[r2SCAN meta-GGA] Y2FeRh2Ir2B4 (Fmmm): (Vxx − Vyy)/Vzz at the Fe site = 0.30
[HSE06 hybrid DFT] Cu₅O₄(PO₄)₂ (P2₁/c): calculated energy band gap = 1.1 eV
[r²SCAN+rVV10 and r²SCAN] defect chalcopyrite ZnIn₂Se₄: hole effective mass including the polaron correction = 0.72 m0
[r²SCAN+rVV10] Co₃IrTe₈ (C2/m): EFG tensor eigenvalue Vzz for Ir = 2.76 ×10²¹ V/m², (Vxx − Vyy)/Vzz at the Ir site = 0.11, Ir quadrupolar coupling magnitude = 54.5 MHz, maximum iridium nuclear quadrupole resonance (NQR) frequency = 27.3 MHz
[r2SCAN meta-GGA] Hg₃(AsO₄)Cl (P2₁3): EFG tensor eigenvalue Vzz for Hg = -27.5 ×10²¹ V/m², (Vxx − Vyy)/Vzz at the Hg site = 0.49, Hg quadrupolar coupling magnitude = 257 MHz, maximum mercury nuclear quadrupole resonance (NQR) frequency = 133 MHz
[r²SCAN with HSE06 band edges] BaAu₂O₄ (I4₁/a), barium antisite on the gold site, in equilibrium with the phases into which the crystal would decompose: defect formation energy at the valence band maximum (q = -1) = 3.76 eV
[r²SCAN+rVV10] RbAuBr₄ (P2₁/c): Au quadrupolar coupling magnitude = 66.3 MHz, maximum gold nuclear quadrupole resonance (NQR) frequency = 35.0 MHz
[r²SCAN+U] CuMnAu2O6 (C2/c): EFG tensor eigenvalue Vzz for Au = -4.68 ×10²¹ V/m², (Vxx − Vyy)/Vzz at the Au site = 0.86, Au quadrupolar coupling magnitude = 61.9 MHz, maximum gold nuclear quadrupole resonance (NQR) frequency = 34.5 MHz
[r2SCAN meta-GGA] Nb₁₂AuAl₃ (Pmmm): EFG tensor eigenvalue Vzz for Au = 4.87 ×10²¹ V/m², (Vxx − Vyy)/Vzz at the Au site = 0.42, Au quadrupolar coupling magnitude = 64.4 MHz, maximum gold nuclear quadrupole resonance (NQR) frequency = 33.1 MHz
[r2SCAN meta-GGA] MgCN2 (P63/mmc), at 300 K: κph ∥ a = 28 W/(m·K), κL along b = 28 W/(m·K), lattice part of the thermal conductivity along c = 25 W/(m·K)
[r²SCAN+rVV10 shifted to the HSE06 gap] ordered Rb₀.₅Na₁.₅AuSb (Pm): direct-transition absorption coefficient α(589 nm) = 19 per μm
[HSE06 hybrid DFT] ordered Sr₀.₅Ca₁.₅Ge (Pmc2₁), calcium vacancy, site 2b at 0.5 0.18 0.67 (remark: further charges may be stable): charge-state transition level (+2/-2) referenced to the VBM = 0.11 eV, charge-state transition level (+2/-2) under the CBM = 0.71 eV
[r2SCAN meta-GGA] CaO3 (Aea2), at 300 K: lattice thermal conductivity κL = 3.8 W/(m·K), isotopically pure lattice thermal conductivity = 3.9 W/(m·K), κph with boundary scattering for 100 nm grains = 3.2 W/(m·K), thermal diffusivity of the lattice = 1.5 mm²/s, Cv-weighted anharmonic phonon linewidth as % of frequency = 3.2
[r²SCAN+rVV10 shifted to the HSE06 gap] Rb2TcS3 (C2/m): index of refraction at 8° to the b-axis for a wavelength of 589 nm = 2.08, principal refractive index at 589 nm (11° from a) = 2.34, 589 nm index of refraction with vibration direction nearly normal to (001) = 2.79
[r2SCAN meta-GGA] amorphous SbTe (atomic ratio Sb:Te = 10:90): static relative permittivity = 34.395
[r²SCAN+rVV10 with HSE06 band edges] orthorhombic BiCuS₂(001)/tetragonal AuBr(001) heterostructure (remark: this method missed its lab check): valence band offset (BiCuS₂ relative to AuBr) = -0.05 eV
[r2SCAN meta-GGA] Na₃LiP₂O₇ (C222₁), at 300 K: wavenumber below which vibrational modes carry 50% of the heat current = 72 1/cm
[r²SCAN+rVV10 and r²SCAN] C₁₆H₁₄K₂N₆O₅ (C2): Froehlich coupling parameter of the electron polaron = 5.63, hole Fröhlich coupling constant = 9.95
[r2SCAN meta-GGA] Rh₆Ir₂Pt (C2/m): EFG tensor eigenvalue Vzz for Ir = -0.69 ×10²¹ V/m², (Vxx − Vyy)/Vzz at the Ir site = 0.64, Ir quadrupolar coupling magnitude = 13.6 MHz, maximum iridium nuclear quadrupole resonance (NQR) frequency = 7.27 MHz, EFG tensor eigenvalue Vzz for Pt = -0.92 ×10²¹ V/m², (Vxx − Vyy)/Vzz at the Pt site = 0.97
[r²SCAN+rVV10] cubic TbAs(100) on a tetragonal NbAs(001) substrate (remark: the work of separation and contact potential missed their lab checks): interfacial work of separation = 0.69 J/m^2, minimum distance across the interface d_min = 2.97 Å, contact potential difference Φ(TbAs) − Φ(NbAs) = -0.46 eV
[r2SCAN meta-GGA] HfTiCuAu (P4mm): EFG tensor eigenvalue Vzz for Au = -16.5 ×10²¹ V/m², (Vxx − Vyy)/Vzz at the Au site = 0.00, Au quadrupolar coupling magnitude = 218 MHz, maximum gold nuclear quadrupole resonance (NQR) frequency = 109 MHz
[r2SCAN meta-GGA] SrIrAl₄ (Pmma): EFG tensor eigenvalue Vzz for Ir = -7.86 ×10²¹ V/m², (Vxx − Vyy)/Vzz at the Ir site = 0.72
[r2SCAN meta-GGA] AuSb(PO₄)₂ (C2/m), Au-197 Moessbauer spectrometry: Au Mössbauer ΔEQ = -3.02 mm/s, EFG tensor eigenvalue Vzz for Au = -28.5 ×10²¹ V/m², (Vxx − Vyy)/Vzz at the Au site = 0.04
[r²SCAN + spin-orbit coupling] MnS₂ (C2/m): magnetocrystalline anisotropy K = 0.096 MJ/m³, magnetocrystalline energy = 0.033 meV per magnetic atom